When Ag4GeTe3 (space group P63/mmc) is calculated with PBE, the calculated Eg^dir is 0.12 eV.

When KFeGe2O6 (space group Fdd2) is calculated with r²SCAN+U, the calculated Eg^dir is 3.68 eV.

When Sr4Ta2O9 (space group P-3m1) is calculated with HSE06, the calculated Eg^dir is 5.03 eV.

We ran r2SCAN on K2BaHfO4 (space group P2/c) and found that its calculated Eg^dir is 3.79 eV.